InB2N2P (Imm2) by PET-OMAD-S (machine-learned potential) => volume 16.4 Å3/atom
orthorhombic Zr2SrBaO6 (#44), -1.2% uniaxial strain along [001] by SevenNet-l3i5 (machine-learned potential) => total energy per atom referenced to zero strain 1.455 meV/atom, longitudinal stress in uniaxial tension (+) or compression (−) -2.596 GPa
trigonal ScInN2 (#156), -1% uniaxial strain along [1-100] by GW (G0W0 from LDA) => calculated min. direct gap 2.282 eV
NiHfO3 (R-3) by DFT (PBE) (remark: doubtful) => directionally averaged hole effective mass (harmonic mean) 5.516 mₑ
In6WO12 (R-3), +4.5% biaxial strain in the (0001) plane by DFT (PBEsol) => unit-cell parameter a 9.940 angstrom, c-axis lattice parameter 8.623 angstrom, calculated density 7.190 g/cm3, mean nearest-neighbour (NN) spacing 2.067 angstrom, d_min(W–first shell) 1.938 angstrom, longest W–X distance (X = first-shell neighbor) 1.938 angstrom; vs measured: unstrained In6WO12 (R-3): a = 9.494, c = 8.952 Å
rhombohedral Pt3AlAgO8 (#160), +1% biaxial strain in the (0001) plane by MACE-MPA-0+D3(BJ) (machine-learned potential) => total energy per atom referenced to zero strain 1.955 meV/atom, mean in-plane stress σ∥ (positive = tensile) 2.622 GPa
Sc2Se2Te, sheet by DFT-LDA => mean nearest-neighbour (NN) spacing 2.649 angstrom, distance between the outermost atomic planes 6.378 angstrom, unit-cell parameter a 3.889 angstrom, mean bond length between the Sc site and its 3 nearest neighbours 2.570 angstrom
tetragonal WNb (#123) by AM05 => volume 16.9 Å3/atom